ordered Ga0.75Al0.25Sb [Amm2] by r2SCAN+rVV10 → calculated VBM–CBM gap 0.72 eV
Si4N4SO [Cm], neutral vacant Si site (Va_Si) (4-fold site), 30-atom cell by revTPSS → calculated widest band gap in the vicinity of the Fermi level 3.628 eV
ordered Ta0.5Nb0.5N [Pc] by PBE → volume 10.9 Å^3/atom
SnSi7 [Fmm2] by PBE → volume 22.1 Å^3/atom
3R-WS2 by rev-vdW-DF2 → effective mass of electrons 0.56 m_0
Zn4ZrP2As2 [P4/mmm] by PBE → stiffness matrix element C33 155.7 GPa, stiffness matrix element C44 25.67 GPa
B20 MnSi (001) surface [P213], 4.4 Å film by PW91 → calculated VBM–CBM gap 0.00 eV [measured: bulk MnSi (P213): band gap 0 eV (a metal, no gap)]
δ-Al3Ni2 (10-10) surface [P-3m1], 3.5 Å film by PET-OMat-S (machine-learned potential) → surface energy γ 2.10 J m⁻²